Simulation summary

crystal & symmetry & method & calculated electronic band gap [eV] \\
\hline
CsSn2Nb3O10 & Pmc21 & HSE06 & 2.17 \\